Simulation summary

CsCrF3 in P3_121 | r2SCAN+U | largest atomic magnetic moment 3.09 μB | magnetisation μ0M 0.56 T